First-principles data

r²SCAN+rVV10 predicts that ordered Mg<sub>0.25</sub>Cd<sub>0.75</sub>Cl<sub>2</sub> (No. 164) has a density of 3.71 g/cm³, an energy above competing phases of 7 meV/atom and a cohesive energy of 2.98 eV/atom.
DFT (r2SCAN) gives LiYTiO<sub>4</sub> (No. 62) a density of 3.76 g/cm³, an energy above competing phases of 84 meV/atom and a cohesive energy of 6.39 eV/atom.
r²SCAN+rVV10 predicts that BaRh<sub>2</sub>Sb<sub>2</sub> (No. 139) has a density of 7.95 g/cm³, a cohesive energy of 4.66 eV/atom and a states at Fermi level of 0.68 per eV per atom.
r²SCAN+rVV10 gives MgZn2F6 (P-31m) a density of 4.53 g/cm³, an energy above competing phases of 30 meV/atom and a cohesive energy of 4.15 eV/atom.
r²SCAN+U predicts that LiLa2MnO6 (R-3) has a density of 6.33 g/cm³, an energy above competing phases of 52 meV/atom and a states at Fermi level of 0.51 per eV per atom.
r²SCAN+rVV10 gives MgZn2(CO3)3 (C2/c) a density of 4.03 g/cm³, an energy above competing phases of 0 meV/atom and a cohesive energy of 5.43 eV/atom.
r²SCAN+rVV10 predicts that Ba(OH)<sub>2</sub> (No. 8) has a density of 4.23 g/cm³ and a cohesive energy of 4.43 eV/atom. As measured, Ba(OH)2 (phase not stated) has a density of 4.5 g/cm³ (powder, relative density).
DFT (r2SCAN) gives Pt<sub>2</sub>In<sub>2</sub>Sn (No. 194) a density of 11.53 g/cm³, an energy above competing phases of 50 meV/atom, a cohesive energy of 4.44 eV/atom and a states at Fermi level of 0.31 per eV per atom.
DFT (r2SCAN) predicts that fluorite CaF<sub>2</sub> has a density of 3.22 g/cm³ and a cohesive energy of 5.53 eV/atom. In experiments on it, the density is 3.18 g/cm³ (cubic, 293 K) and the cohesive energy is 1548 kJ/mol, or 5.348 eV per atom (298 K, enthalpy of atomization at 25 C).
DFT (r2SCAN) predicts that ordered Ni<sub>2</sub>Ge<sub>0.5</sub>Si<sub>0.5</sub> (No. 31) has a density of 8.35 g/cm³, an energy above competing phases of 18 meV/atom, a cohesive energy of 4.91 eV/atom and a states at Fermi level of 0.48 per eV per atom.
r²SCAN+U gives ordered K<sub>0.5</sub>Na<sub>0.5</sub>CoO<sub>2</sub> (No. 82) a density of 3.65 g/cm³.
DFT (r2SCAN) predicts that SrPtSi (No. 198) has a density of 7.49 g/cm³, an energy above competing phases of -153 meV/atom, a cohesive energy of 5.14 eV/atom and a states at Fermi level of 0.18 per eV per atom.